Calculated properties

r²SCAN run on zinc-blende gallium monophosphide, N_P–V_P pair, charge +1, atom: Ga with 1 N at 1.96 Å and 2 P at 2.34 Å, 2.0 Å from the defect finished: QTAIM atomic charge of Ga in the ground state = 0.94 e, change in Ga Bader charge relative to the perfect crystal = 0.14 e
r²SCAN run on β-gallium sesquioxide (C2/m), Ge_Ga–Mg_Ga pair, charge 0, on the Ga site with 4 O at 1.84 to 1.87 Å and the Ga site with 6 O at 1.94 to 2.07 Å finished: Bader charge of one Ga atom 4.5 Å from the defect center = 2.00 e
r²SCAN on r²SCAN+rVV10 geometries run on bare GaN(10-10), surface Ga atom (bonded to 3 N, and to O of the adsorbate; level with the adsorbate-free surface's top heavy atom) beside intact adsorbed N2O, coverage 1.01 per nm² finished: atoms-in-molecules (AIM) charge on Ga in the ground state = 1.67 e, Bader atomic charge q(Ga) in the core-hole final state, hole charge counted = 1.97 e
r²SCAN on r²SCAN+rVV10 geometries run on clean GaAs(110) slab, surface Ga atom (bonded to 3 As, and to N of the adsorbate; 0.1 Å above the adsorbate-free surface's top heavy atom) beside the adsorbed product of the step SiH3(NiPr2) → SiH3* + NiPr2*, coverage 0.74 per nm² (remark: the product may have lower forms) finished: atoms-in-molecules (AIM) charge on Ga in the ground state = 1.02 e, Bader atomic charge q(Ga) in the core-hole final state, hole charge counted = 1.03 e